| Crystal | Space group | Theory | Remark | Heat of formation [eV atom⁻¹] |
|---|---|---|---|---|
| trigonal TiMoN₂ | P3̄m1 | r²SCAN | doubtful: it includes the strain energy of another functional's geometry | -1.1 |
| monoclinic Li₂TaNbO₆ | C2/m | MACE-MPA-0 (machine-learned potential) | - | -2.7 |
| rhombohedral In₇P₄As₃ | R3m | PBE | - | -0.2 |
| monoclinic Cd₄SeSTe₂ | Pm | PET-OMat-S (machine-learned potential) | - | -0.5 |
| orthorhombic HfZr₂NbO₈ | C222 | PBE | doubtful: it includes the strain energy of another functional's geometry | -3.2 |
| hexagonal RuMoP | P6̄2m | PBEsol | - | -0.3 |
| cubic AlIn₃As₄ | P4̄3m | LDA | doubtful: it includes the strain energy of another functional's geometry | -0.2 |
| cubic Ge₅SiN₈ | F4̄3m | revPBE | - | 0.1 |
| orthorhombic InAlPAs | Pmn2₁ | PBE | - | -0.4 |
| tetragonal BaCaSn₂O₆ | P4/mmm | PBE | - | -2.1 |
| orthorhombic NiCo₂Si₆ | Immm | PBE | - | -0.4 |
| hexagonal TaNbN₂ | P6̄ | PBE | - | -1.4 |